rhombohedral O<sub>10</sub>Pa<sub>4</sub>V [R-3m] was studied in DFT-r2SCAN, where its electronic density of states N(E<sub>F</sub>) with SO coupling equals 0.74 per eV per atom.

Within DFT-r2SCAN, orthorhombic Co<sub>2</sub>IrW [Ama2] is found to have an electronic density of states N(E<sub>F</sub>) with SO coupling of 0.62 per eV per atom and an E<sub>coh</sub> (SOC) of 5.88 eV per atom.

Within DFT-r2SCAN, tetragonal Hf<sub>2</sub>MgMn [P4/mmm] is found to have an electronic density of states N(E<sub>F</sub>) with SO coupling of 0.82 per eV per atom and an E<sub>coh</sub> (SOC) of 4.18 eV per atom.

Within DFT-r2SCAN, cubic Co<sub>6</sub>La<sub>12</sub>Te [Im-3] is found to have an electronic density of states N(E<sub>F</sub>) with SO coupling of 0.74 per eV per atom.

Within DFT-r2SCAN, tetragonal AlScTa [P4/nmm] is found to have an electronic density of states N(E<sub>F</sub>) with SO coupling of 0.52 per eV per atom and an E<sub>coh</sub> (SOC) of 5.28 eV per atom.

tetragonal Al<sub>2</sub>Co<sub>2</sub>Mn<sub>2</sub>NiPt [P-4m2] was studied in DFT-r2SCAN, where its electronic density of states N(E<sub>F</sub>) with SO coupling equals 0.22 per eV per atom and its E<sub>coh</sub> (SOC) equals 4.67 eV per atom.

tetragonal I<sub>5</sub>K<sub>2</sub>Mn [I4mm] was studied in r²SCAN+U+rVV10, where its electronic density of states N(E<sub>F</sub>) with SO coupling equals 0.07 per eV per atom.

Within DFT-r2SCAN, orthorhombic Ta<sub>5</sub>Zr [Cmmm] is found to have an electronic density of states N(E<sub>F</sub>) with SO coupling of 1.47 per eV per atom and an E<sub>coh</sub> (SOC) of 7.10 eV per atom.

tetragonal GaLa<sub>2</sub>Rh<sub>4</sub>Sn<sub>3</sub> [P-4m2] was studied in DFT-r2SCAN, where its electronic density of states N(E<sub>F</sub>) with SO coupling equals 0.67 per eV per atom.

Within DFT-r2SCAN, tetragonal Ga<sub>4</sub>IrRh<sub>3</sub>Sr<sub>2</sub> [P-4m2] is found to have an electronic density of states N(E<sub>F</sub>) with SO coupling of 0.38 per eV per atom.

monoclinic CeLaRu<sub>2</sub>Sn<sub>2</sub> [Cm] was studied in DFT-r2SCAN, where its electronic density of states N(E<sub>F</sub>) with SO coupling equals 0.49 per eV per atom.

rhombohedral TaZn<sub>8</sub>Zr<sub>3</sub> [R3m] was studied in DFT-r2SCAN, where its electronic density of states N(E<sub>F</sub>) with SO coupling equals 0.40 per eV per atom and its E<sub>coh</sub> (SOC) equals 3.30 eV per atom.

tetragonal CuHfTi [P4/nmm] was studied in DFT-r2SCAN, where its electronic density of states N(E<sub>F</sub>) with SO coupling equals 0.48 per eV per atom and its E<sub>coh</sub> (SOC) equals 4.98 eV per atom.

Within DFT-r2SCAN, monoclinic AlAu<sub>4</sub>Mg [C2/m] is found to have an electronic density of states N(E<sub>F</sub>) with SO coupling of 0.27 per eV per atom.

Within r²SCAN+rVV10, NaPu₃Br₈ [R3̄m] is found to have an electronic density of states N(E<sub>F</sub>) with SO coupling of 0.82 per eV per atom.

monoclinic HfO<sub>6</sub>Sr<sub>2</sub>Y [P2<sub>1</sub>/c] was studied in DFT-r2SCAN, where its electronic density of states N(E<sub>F</sub>) with SO coupling equals 0.71 per eV per atom.

Within DFT-r2SCAN, orthorhombic AuPt<sub>5</sub>Zn<sub>6</sub> [Cmmm] is found to have an electronic density of states N(E<sub>F</sub>) with SO coupling of 0.20 per eV per atom.

Within DFT-r2SCAN, tetragonal CrIr<sub>4</sub>Ti<sub>5</sub> [P4/mmm] is found to have an electronic density of states N(E<sub>F</sub>) with SO coupling of 0.89 per eV per atom and an E<sub>coh</sub> (SOC) of 5.96 eV per atom.

Within DFT-r2SCAN, tetragonal Co<sub>4</sub>Ge<sub>7</sub>Hf<sub>4</sub> [I4/mmm] is found to have an electronic density of states N(E<sub>F</sub>) with SO coupling of 0.46 per eV per atom.

Within DFT-r2SCAN, cubic Mg<sub>23</sub>TeY<sub>6</sub> [Fm-3m] is found to have an electronic density of states N(E<sub>F</sub>) with SO coupling of 0.60 per eV per atom.

monoclinic Ba<sub>3</sub>Pt<sub>3</sub>Zn [C2/m] was studied in DFT-r2SCAN, where its electronic density of states N(E<sub>F</sub>) with SO coupling equals 0.36 per eV per atom.

Within r²SCAN+rVV10, trigonal AsBi<sub>2</sub>Y<sub>3</sub> [P-3m1] is found to have an electronic density of states N(E<sub>F</sub>) with SO coupling of 0.17 per eV per atom.

monoclinic Li<sub>5</sub>ScSn<sub>6</sub> [P2/m] was studied in DFT-r2SCAN, where its electronic density of states N(E<sub>F</sub>) with SO coupling equals 0.29 per eV per atom.

Within DFT-r2SCAN, IrPd2Al8 [C2/m] is found to have an electronic density of states N(E<sub>F</sub>) with SO coupling of 0.23 per eV per atom.